Simulation summary

PBEsol ΔSCF on HSE06 geometries gives a Si atom (bonded to 4 Si at 2.34 to 2.39 Å; 2.3 Å from the defect's centre; 1.5 Å into the Si from the interface) at an O vacancy with added H (charge +1; 1.3 Å into the Si from the interface) in a stack of SiO2/Si(001) (model 2) (remark: atoms' shifts narrowly missed their lab check; one small model of the interface; the frozen core made Si's shifts 12% too large in test molecules) a XPS binding-energy shift of Si 2p from the same atom's defect-free value of -0.21 eV, a Si 2p binding-energy shift excluding final-state screening, vs. the same atom with no defect of 0.13 eV and a final-state term of ΔE_B(Si 2p) relative to the same atom in the defect-free model of -0.34 eV.